Bis(cyclopentadienyl)dimethylhafnium adsorbed on hydroxylated m-ZrO2(-111) slab carrying 4.5 bridging OH per nm² (1.33 nm² cell) was studied in transition-state theory on optB88-vdW//r2SCAN+rVV10 (remark: not checked against measurements; includes a rearrangement of the surface), where its Arrhenius activation energy of molecular desorption (250 °C) equals 1.01 eV, its log10 of the rate constant of molecular desorption in s⁻¹ (150 °C) equals 5.9, its log10 of the rate constant of molecular desorption in s⁻¹ (250 °C) equals 8.3, its log10 of the rate constant of molecular desorption in s⁻¹ (350 °C) equals 9.8 and its log10 of the rate constant of molecular desorption in s⁻¹ (450 °C) equals 10.9.

Fe (space group Im-3m) (in shear on (110) along [1-11], other stresses relaxed) was studied in DFT (PBEsol), where its volume change (at 21% shear strain) equals 1.9 %.

Within a collision-limit estimate on CCSD(T)//PBE0-D3(BJ), the gas-phase reaction AlF3(NH2Me) → AlF3 + MeNH2 (remark: not checked against measurements) is found to have a log10 of an upper bound on the high-pressure rate constant in s⁻¹ (200 °C) of -1.9, a log10 of an upper bound on the high-pressure rate constant in s⁻¹ (300 °C) of 1.5 and a log10 of an upper bound on the high-pressure rate constant in s⁻¹ (400 °C) of 3.9.

The etch step (*O)3Ti(OH) + HF(g) → (*O)3TiF + H2O(g) (HF replacing OH; Ti in place of the reacting Si atom) on α-cristobalite SiO2 cut along the (101) plane and hydroxylated to 4.9 Q³ Si–OH groups per nm² (1.63 nm² cell) was studied in r2SCAN+rVV10 (remark: the saddle covers only a later part of the step; so low a frequency is only rough), where its lower bound on the transition state's imaginary frequency equals 88 cm-1.

Within r2SCAN+rVV10, the reaction Ru(tmm)(CO)3 → C7H5O3Ru* + H* (by C-H scission; Ru(tmm)(CO)3 = tricarbonyl(trimethylenemethane)ruthenium) on OH-terminated disordered RuO2 layer on Ru(0001) at 3.8 OH/nm², modelling native ruthenium oxide (1.57 nm² cell) (remark: this method missed its lab check on barriers; includes a change of the surface's moments; one patch of a glass that a learned potential made; the adsorbed molecule has a nearly broken bond) is found to have an activation barrier (from the adsorbed state) of 1.45 eV.

Within RPBE//rev-vdW-DF2, the reaction Al(N(CH3)2)(iPr-amd)* → Al(N(CH3)2)* + iPr-amd* on Al/Co-terminated CoAl(110) (iPr-amd: N,N'-diisopropylacetamidinate) (remark: the program warned about an electronic state) is found to have an activation barrier from the adsorbed reactant of 1.59 eV.

The reaction Ru(dmbd)(CO)3 → Ru(dmbd)(CO)2* + CO* (Ru(dmbd)(CO)3 = tricarbonyl(2,3-dimethylbutadiene)ruthenium) at a full inhibitor layer of acetic acid (bound by AcOH → C2H3O2* + ½ H2; 7.6 per nm²), less one molecule per cell, on bare Ru(0001) (1.57 nm² cell, gas at 10 Pa) was studied in transition-state theory on r2SCAN+rVV10 (remark: not checked against measurements; a higher saddle may lie on the way; a spectator ligand has slipped on or left its metal; from a constrained structure, not a true saddle; the inhibitors move aside, over an unknown barrier; the product can fall back, so it assumes a further step that takes 1 s; with estimated vibrations), where its log10 of the net rate per site in s⁻¹, ignoring competing reactions (150 °C) equals -24.4, its log10 of the net rate per site in s⁻¹, ignoring competing reactions (250 °C) equals -22.8 and its log10 of the net rate per site in s⁻¹, ignoring competing reactions (350 °C) equals -21.6.

Within r2SCAN+rVV10, the etch step (*N)2(*NH)SiCl + H2O(g) → (*N)2SiCl(OH)···*NH2 (H2O adding across the Si-N back bond (to *NH)) on (0001) face of beta-Si3N4 carrying 6.0 NH2 and 6.0 NH groups per square nanometer (1.50 nm² cell) (remark: other bonds change too; the product isn't quite the equation's) is found to have a zero-point correction to the reaction energy (from the separated reactants to the product) of 0.11 eV.

Within r2SCAN ΔSCF on r2SCAN+rVV10 geometries, an O atom (bonded to H and C, and to Al of the surface) of intact adsorbed BuOH on amorphous Al2O3 bearing 7.2 OH groups per square nanometer (coverage 0.90 per nm²) (remark: one small patch, and a learned potential made the glass; the surface is metastable, as it has a lower form) is found to have a core-level O 1s binding energy (from the vacuum level of the adsorbate-free surface, calibrated to one measured line) of 539.50 eV, a core-level O 1s binding-energy shift (relative to the substrate's own line) of 3.46 eV, an initial-state part of the O 1s shift (relative to the substrate's own line) of 2.59 eV and a final-state (screening) part of the O 1s shift (relative to the substrate's own line) of 0.87 eV.

An In atom (bonded to 5 O at 2.04 to 2.30 Å; 2.8 Å from the defect's centre; 2.4 Å into the amorphous InGa3Zn2O8 from the interface) at an O vacancy with added 2 H (charge +2; 0.9 Å into the amorphous InGa3Zn2O8 from the interface) in a stack of all-amorphous Al2O3-on-InGa3Zn2O8 stack was studied in HSE06 ΔSCF (remark: atoms' shifts narrowly missed their lab check; one small model of the interface; includes a wider rearrangement of the stack), where its core-level In 3d binding-energy shift (relative to the same atom without the defect) equals 0.41 eV.

Within DFT (r2SCAN), an isolated [100] wire in vacuum, 1.52 nm in diameter, of Nb (space group Im-3m) (33 atoms per repeat) (remark: this method missed its lab check on elements' work functions; magnetic here, unlike the bulk, perhaps spuriously) is found to have a work function of 3.88 eV.

Sr3Ti2O7:Ca (Ruddlesden-Popper structure, 2 Ca in place of Sr per 2 f.u.) (lowest arrangement found, stress-free, space group Cc, the ideal Ruddlesden-Popper cell's axes a ≤ b) was studied in DFT (PBEsol) (remark: not checked against measurements), where its lattice constant a equals 3.881 Å, its lattice constant b equals 3.881 Å, its lattice constant c equals 19.803 Å, its volume per formula unit equals 149.14 Å³, its mean bond angle at the anions that join octahedra equals 168.4 degrees and its largest deviation of a cell angle from 90° equals 0.4 degrees.

one F atom replacing one O atom in amorphous In-Ga-Zn oxide (In:Ga:Zn atomic ratio 2:3:1) (charge -1, as a fluoride ion, with two electrons trapped near it, with F bonded to In at 2.10 Å, Zn at 2.35 Å, In at 2.35 Å) was studied in DFT (r2SCAN) (remark: a learned potential made the glass; in a larger cell the conduction band may take its electrons), where its highest harmonic wavenumber of the defect's atoms, with the host held equals 371 cm-1 and its Bader charge of that F equals -0.79 e.

Within scalar-relativistic r2SCAN, an isolated pair of neutral Na and Xe atoms (lowest electronic state found, positive if the Xe end is positive) is found to have a dipole moment (0.6 Å apart) of 1.35 D, a dipole moment (0.7 Å apart) of 3.91 D, a dipole moment (0.8 Å apart) of 3.91 D, a dipole moment (0.9 Å apart) of 3.70 D, a dipole moment (1 Å apart) of 3.53 D and a dipole moment (1.1 Å apart) of 3.36 D.

Within hybrid DFT (HSE06), an adatom of O on free-standing monolayer SnSe (puckered) (remark: the same atoms are lower as another defect; such sites, shapes and spins missed their lab check) is found to have a height of the O atom above the sheet's outer atomic plane (charge 0) of 0.88 Å, a Bader charge of the O atom (charge 0) of -1.26 e, a net spin moment (charge -1) of 1 μB, a distance from the O atom to its nearest neighbour, Sn (charge -1) of 1.95 Å, a height of the O atom above the sheet's outer atomic plane (charge -1) of 0.99 Å and a Bader charge of the O atom (charge -1) of -1.27 e.

Within HSE06 + transition-state theory with r2SCAN prefactors, interstitial molecular H2 in amorphous indium gallium oxide (In:Ga = 3:1) (mean over sites beside voids) (remark: a learned potential made the glass; not checked against measurements) is found to have a log10 of the lowest-barrier hop's rate per second (charge 0, H2 moves to another place, at 100 °C) of 2.1, a log10 of the lowest-barrier hop's rate per second (charge 0, H2 moves to another place, at 250 °C) of 5.1 and a log10 of the lowest-barrier hop's rate per second (charge 0, H2 moves to another place, at 400 °C) of 6.7.

A Zn atom (bonded to 4 O; 3.32 Å from the defect) at an O vacancy (charge +2; the missing O was bonded to 2 In, 1 Ga and 1 Zn; nearest metals In at 2.3 Å, Zn at 2.4 Å, In at 2.5 Å, Ga at 2.8 Å and Zn at 3.3 Å) in a-InGaZnO4 was studied in DFT (r2SCAN) (remark: not checked against measurements; a learned potential made the glass; without the cell's charged background, about 0.2 eV higher per unit of positive charge; with the core hole its sign may differ), where its initial-state Zn 1s binding-energy shift (relative to its element's mean in the defect-free film) equals 0.27 eV and its initial-state Zn 1s binding-energy shift (relative to the same atom without the defect) equals 0.35 eV.

Within rev-vdW-DF2, COS over Ir(111) partly covered by a (2×2) O adlayer of one-quarter monolayer in fcc threefold hollows (coverage 0.98 per nm², intact) (remark: at best metastable, as a reacted form is lower in r2SCAN+rVV10) is found to have a shortest bond from adsorbate S to surface Ir of 2.30 Å.

Within rev-vdW-DF2, the band of the Ge-Si stretch of SiH2 bonded to Ge and Si (mixed with the motion of the slab's own bonds; one mode per cell) at the reacting site after the step Si2H6(g) → Si2H5* + H* (at the two atoms of one dimer (bare Si and bare Ge)) on silicon (001) (clean, 2x1 reconstruction) (2.4 nm² cell) (remark: the product may have lower forms) is found to have a mean length of the stretching bonds of 2.397 Å.

Within hybrid DFT (HSE06), free-standing 2H-WSe2 monolayer with Si at the W site (remark: such values missed their lab check) is found to have a transition level above valence band (0/-1) of 1.12 eV, a transition level below conduction band (0/-1) of 0.95 eV, a transition level relative to the vacuum level (0/-1) of -4.35 eV, a transition level above valence band (-1/-2) of 1.97 eV, a transition level below conduction band (-1/-2) of 0.10 eV and a transition level relative to the vacuum level (-1/-2) of -3.50 eV.

Within r2SCAN+rVV10, Ge-doped polar orthorhombic ZrO2 (Pca2₁) with Ge on 6.25% of cation sites ((001) film at -3% biaxial strain, one quasi-random Zr30Ge2O64 cell) is found to have a density of 6.244 g/cm³ and an effective polar phonon frequency of 320 cm-1.

Within harmonic transition-state theory on rev-vdW-DF2, the decomposition of surface-bound Al(CH3)I to surface-bound Al(CH3) and iodine adatom on Mo(111) (remark: this method missed its lab check on barriers; no saddle, as the path falls straight to the products) is found to have a log10 of the forward rate constant in s⁻¹ (200 °C) of 12.7, a log10 of the forward rate constant in s⁻¹ (300 °C) of 12.7, a log10 of the forward rate constant in s⁻¹ (400 °C) of 12.7 and a log10 of the backward rate constant in s⁻¹ (300 °C, per site at unit coverages) of 7.3.

the reaction Al(MeCp)I* → Al(MeCp)* + I* on Al/Sc-terminated Al3Sc(111) was studied in harmonic transition-state theory on rev-vdW-DF2 (remark: this method missed its lab check on barriers; an adsorbate has partly split), where its log10 of the forward rate constant in s⁻¹ (200 °C) equals 11.8, its log10 of the forward rate constant in s⁻¹ (300 °C) equals 11.9 and its log10 of the forward rate constant in s⁻¹ (400 °C) equals 12.0.

Within DFT (r2SCAN), N in an interstitial position in B-Ta2O5 (remark: this charge state isn't settled) is found to have a Bader charge of the N atom (defect charge +3) of 0.61 e, a Bader charge of the N atom (defect charge 0) of -0.51 e, a Bader charge of the N atom (defect charge -1) of -0.90 e and a Bader charge of the N atom (defect charge -3) of -1.49 e.